{"compound": "hexagonal As2 Ni1 Y2(11-20)", "space_group": "P63/mmc", "system": "film thickness 8.1 Å", "method": "LDA", "remark": "doubtful: it includes the strain energy of another functional's geometry", "γ_surf [J m-2]": 1.61}
{"compound": "tetragonal Cu1 Fe1 Pd2(100)", "space_group": "I4/mmm", "system": "film thickness 5.8 Å", "method": "PBEsol", "γ_surf [J m-2]": 2.08}
{"compound": "hexagonal C2 In1 Sc4 Sn1(11-20)", "space_group": "P-6m2", "system": "film thickness 8.3 Å", "method": "r2SCAN+SOC", "remark": "doubtful: it includes the strain energy of another functional's geometry", "γ_surf [J m-2]": 1.55}
{"compound": "monoclinic Ag1 Ni1 O2(001)", "space_group": "C2/c", "system": "film thickness 9.9 Å", "method": "PET-OMat-S (machine-learned potential)", "γ_surf [J m-2]": 0.55}
{"compound": "orthorhombic Ga1 Se2 Y3(010)", "space_group": "Immm", "system": "film thickness 5.7 Å", "method": "r2SCAN", "γ_surf [J m-2]": 0.73}
{"compound": "tetragonal ordered PbSe0.4Te0.6(100)", "space_group": "I4/mmm", "system": "film thickness 6.7 Å", "method": "LDA", "γ_surf [J m-2]": 0.57}
{"compound": "orthorhombic N2 Sc1 Ti2(010)", "space_group": "Immm", "system": "film thickness 6.2 Å", "method": "HSE06", "remark": "doubtful: it includes the strain energy of another functional's geometry", "γ_surf [J m-2]": 1.81}
{"compound": "tetragonal ordered Sr0.8Ca0.2Te(110)", "space_group": "I4/mmm", "system": "film thickness 9.8 Å", "method": "HSE06", "γ_surf [J m-2]": 0.29}
{"compound": "Rh6Al2B", "space_group": "Fm-3m", "system": "(111) surface, 4.5 Å film", "method": "r2SCAN", "γ_surf [J m-2]": 2.16}
{"compound": "monoclinic Mo1 N3 Y1(010)", "space_group": "P21/m", "system": "film thickness 7.3 Å", "method": "HSE06", "γ_surf [J m-2]": 1.16}
{"compound": "tetragonal Ge1 Si5 V1 W2(110)", "space_group": "I4mm", "system": "film thickness 4.5 Å", "method": "rMS-RPBEl", "remark": "doubtful: it includes the strain energy of another functional's geometry", "γ_surf [J m-2]": 2.20}
{"compound": "BaMgBiH", "space_group": "P4/nmm", "system": "(101) surface, 8.4 Å film", "method": "HSE06", "γ_surf [J m-2]": 0.54}
{"compound": "TiNi4", "space_group": "I4/m", "system": "(110) surface, 4.0 Å film", "method": "LDA", "remark": "doubtful: it includes the strain energy of another functional's geometry", "γ_surf [J m-2]": 3.00}
{"compound": "tetragonal Ag4 Hf1 Mg5(110)", "space_group": "P4/mmm", "system": "film thickness 8.9 Å", "method": "PBEsol", "γ_surf [J m-2]": 1.10}
{"compound": "monoclinic Cu2 Y3 Zn4(001)", "space_group": "C2/m", "system": "film thickness 15.1 Å", "method": "HSE12s", "remark": "doubtful: it includes the strain energy of another functional's geometry", "γ_surf [J m-2]": 1.00}
{"compound": "SrZn2Sn2", "space_group": "P21/m", "system": "(010) surface, 6.8 Å film", "method": "r2SCAN", "γ_surf [J m-2]": 0.67}
{"compound": "V2Pd3", "space_group": "I4/mmm", "system": "(110) surface, 7.6 Å film", "method": "MACE-MPA-0 (machine-learned potential)", "γ_surf [J m-2]": 1.87}
{"compound": "orthorhombic Ge2 Hf1 O8 Sn1(010)", "space_group": "Imm2", "system": "film thickness 9.9 Å", "method": "r2SCAN+D3(BJ)", "γ_surf [J m-2]": 1.35}
{"compound": "tetragonal In1 Mg1 Pt2(100)", "space_group": "I4/mmm", "system": "film thickness 10.4 Å", "method": "r2SCAN", "γ_surf [J m-2]": 1.27}
{"compound": "cubic C1 In2 Y6(111)", "space_group": "Fm-3m", "system": "film thickness 16.8 Å", "method": "HISS", "remark": "doubtful: it includes the strain energy of another functional's geometry", "γ_surf [J m-2]": 1.00}
{"compound": "tetragonal Al1 Ca4 Sn3(101)", "space_group": "I4/mcm", "system": "film thickness 8.0 Å", "method": "PET-OMat-S (machine-learned potential)", "γ_surf [J m-2]": 0.70}
{"compound": "tetragonal Mg2 Sc1 Zn1(100)", "space_group": "I4/mmm", "system": "film thickness 6.8 Å", "method": "LDA", "remark": "doubtful: it includes the strain energy of another functional's geometry", "γ_surf [J m-2]": 1.21}
{"compound": "tetragonal Sn1 Ta2(001)", "space_group": "I4/mmm", "system": "film thickness 9.0 Å", "method": "r2SCAN", "γ_surf [J m-2]": 3.57}
{"compound": "hexagonal ordered Ta2Ga0.5Al0.5C(11-20)", "space_group": "P-6m2", "system": "film thickness 7.7 Å", "method": "PET-OMAD-S (machine-learned potential)", "γ_surf [J m-2]": 2.87}
{"compound": "LaYBC2", "space_group": "I4mm", "system": "(100) surface, 5.6 Å film", "method": "r2SCAN", "remark": "doubtful: the cell's symmetry or starting geometry may have kept it from a lower structure", "γ_surf [J m-2]": 1.65}
{"compound": "tetragonal Ge1 Li2 S4 Sr1(100)", "space_group": "I-42m", "system": "film thickness 13.0 Å", "method": "PBEsol", "γ_surf [J m-2]": 0.47}
{"compound": "orthorhombic Cl1 O4 P1 U1(001)", "space_group": "Cmcm", "system": "film thickness 7.0 Å", "method": "MS-PBEl", "remark": "doubtful: it includes the strain energy of another functional's geometry", "γ_surf [J m-2]": 0.26}
{"compound": "monoclinic Cu2 La3 Zn7(100)", "space_group": "C2/m", "system": "film thickness 13.2 Å", "method": "MACE-MPA-0 (machine-learned potential)", "γ_surf [J m-2]": 0.90}
{"compound": "tetragonal Ag1 Ba1 Mg2 Si1(100)", "space_group": "I4mm", "system": "film thickness 6.8 Å", "method": "r2SCAN+SOC", "γ_surf [J m-2]": 0.90}
{"compound": "PtAuCuIn", "space_group": "I-4m2", "system": "(100) surface, 6.0 Å film", "method": "PBEsol", "γ_surf [J m-2]": 1.41}
{"compound": "trigonal Ag1 Al4 Cu1(11-20)", "space_group": "P3m1", "system": "film thickness 8.5 Å", "method": "r2SCAN", "γ_surf [J m-2]": 1.10}
{"compound": "PbSnSe2", "space_group": "P4/nmm", "system": "(100) surface, 8.7 Å film", "method": "HSE06", "remark": "doubtful: it includes the strain energy of another functional's geometry", "γ_surf [J m-2]": 0.18}